First-principles data

We ran rev-vdW-DF2 on the reaction Ru(Me-amd)* → Ru(CH3NC(CH2)NCH3)* + H* on Ru(10-11) (Me-amd: N,N'-dimethylacetamidinate) (remark: this method puts whole depositions too far uphill) and found that its reaction energy (each species adsorbed separately) is -0.35 eV.